* SnSi3C4 (P-43m): MACE-MPA-0 (machine-learned potential) ΔEf 0.06 eV atom⁻¹
* CsCl-type ZrRh: DFT (LDA) (remark: doubtful: it includes the strain energy of another functional's geometry) ΔEf -0.75 eV atom⁻¹
* Ga4AlP2Bi3 (R3m): DFT (LDA) ΔEf -0.01 eV atom⁻¹
* TaNbC2 (P-6): DFT-PBE ΔEf -0.16 eV atom⁻¹
* ZrTiN2 (P4/mmm): DFT-PBEsol ΔEf -1.85 eV atom⁻¹
* Eu3Ti2O7 (I4/mmm): PBE+U ΔEf -3.47 eV atom⁻¹
* Ba2In2O5 (Ima2): optB88-vdW (remark: doubtful: it includes the strain energy of another functional's geometry) ΔEf -2.37 eV atom⁻¹
* δ-TaN: DFT (LDA) (remark: doubtful: it includes the strain energy of another functional's geometry) ΔEf -1.52 eV atom⁻¹ [experimental value: TaN (phase not stated): formation enthalpy = -58.2 kcal/mol (298 K)]
* TaMoS3Se (P3m1): PBE+D3(BJ) ΔEf -0.98 eV atom⁻¹
* CoPt2Ni (Cm): r2SCAN+rVV10 (remark: doubtful: it includes the strain energy of another functional's geometry) ΔEf -0.10 eV atom⁻¹
* LiInPCl (R3m): PBE+D3(BJ) ΔEf -0.81 eV atom⁻¹
* CsKClI (R3m): PET-OMAD-S (machine-learned potential) ΔEf -1.79 eV atom⁻¹
* HfP2S6 (Fdd2): DFT-PBEsol ΔEf -0.69 eV atom⁻¹
* Li4AgCl5 (I4/mmm): vdW-DF-cx ΔEf -1.87 eV atom⁻¹
* PbCdSe2 (P3m1): DFT (LDA) ΔEf -0.36 eV atom⁻¹
* SrZrO3 (Amm2): PW91 (remark: doubtful: it includes the strain energy of another functional's geometry) ΔEf -3.37 eV atom⁻¹ [experimental value: SrZrO3 (Pnma): formation enthalpy = -1778.2 kJ/mol, or -3.686 eV/atom (298 K)]